Computed values

rhombohedral ordered Rb₀.₂₅K₀.₇₅TlBr₂ in R3̄m by r²SCAN+rVV10 → 4p orbital population per Rb atom (occupied states) 6.0, barycentre of the filled part of the Rb 4p band referenced to the valence band edge E_v -9.44 eV, 3p orbital population per K atom (occupied states) 6.0, barycentre of the filled part of the K 3p band referenced to the valence band edge E_v -12.32 eV, 6s orbital population per Tl atom (occupied states) 2.0, barycentre of the filled part of the Tl 6s band referenced to the valence band edge E_v -3.37 eV
Sc5TaCo6 in Immm by r2SCAN → E_form -0.31 eV per atom